Crystal & Symmetry & Case & Method & Remark & Result \\
\hline
C4 Nb3 Ta3 W2 & P3m1, trigonal & neutral vacant Ta site (VTa) (site 2 of 3), 48-atom cell & BEEF-vdW & - & density of electronic states g(E) within roughly 0.4 eV on either side of the Fermi level 0.445 states/eV per atom \\
Mo5 Ta1 & P$\bar{3}$m1, trigonal & (11$\bar{2}$0) face, 8.9 Å film & BEEF-vdW & - & calculated band gap 0.00 eV \\
Cd1 Cs1 K1 Sn1 & Amm2, orthorhombic & neutral K interstitial ($\mathrm{K_{i}}$), 32-atom cell, from the pure elements & r2SCAN meta-GGA & - & energy of formation 0.73 eV \\
Ba1 Cu1 Sc1 Te3 & Cmcm, orthorhombic & Pb-for-Ba substitution (PbBa), 1 in 6 & r2SCAN meta-GGA & - & unit-cell parameter a 4.312 Å; cell length b 14.77 Å; unit-cell parameter c 11.03 Å; average distance from the dopant site to its 10 nearest neighbors 3.572 Å; relative change in volume per atom -1.140 % \\
K4ThO4 & C2/m & - & r2SCAN+D3(BJ) & - & calculated band gap 1.65 eV \\
VTe4 & P4/nbm & - & TM & - & magnetic moment 0.24 μB per atom \\
Hf2NiC & Cmcm & (110) surface, 16.4 Å film & HISS & - & density of electronic states g(E) within roughly 0.2 eV on either side of the Fermi level 0.345 states/eV per atom \\
Ba2 Bi1 Ca2 S1 Sb1 & I4mm, tetragonal & - & mBEEF & doubtful & harmonic average of the effective mass of holes over crystal directions 0.293 m0 \\
Mg8 Sr1 Zn4 & C2/m, monoclinic & neutral Zn antisite on the Mg site (ZnMg) (12-fold site), 26-atom cell & r2SCAN meta-GGA & doubtful & density of electronic states g(E) within roughly 0.4 eV on either side of the Fermi level 0.354 states/eV per atom \\
Ag1 B1 Hg2 Se4 & I$\bar{4}$, tetragonal & (100) face, 8.6 Å film & HSE12 & doubtful: it includes the strain energy of another functional's geometry & surface energy 0.28 J/m2 \\
Al3 Ga1 La2 Zn4 & P$\bar{4}$m2, tetragonal & neutral Ga antisite on the Zn site (GaZn) (site 3 of 3), 30-atom cell, from the pure elements & HSE06 hybrid DFT & doubtful: it includes the strain energy of another functional's geometry & energy of formation -0.25 eV \\
TaNbN & P21/m & (001) surface, 10.8 Å film & HSE06 hybrid DFT & - & electron work function 3.65 eV \\